Calculated properties

HSE06 on r2SCAN geometries run on InGaZnO4 (amorphous, quench rate = 3 K/ps), O atom (bonded to 2 In and 1 Zn; to 2 In, 1 Ga and 1 Zn without the defect; 3.27 Å from the defect) at interstitial H (charge -1; as a hydroxyl; nearest metals Ga at 2.4 Å, Zn at 2.5 Å, Ga at 2.5 Å, Zn at 2.7 Å and Zn at 2.8 Å) (remark: such values missed their lab check; a learned potential made the glass; it may ionize in a larger cell; metals trap two of the electrons, and in HSE06 such forms are almost never as stable as charge +1; includes a lasting rearrangement of the glass) finished: oxygen-17 quadrupolar coupling C_Q = 1.88 MHz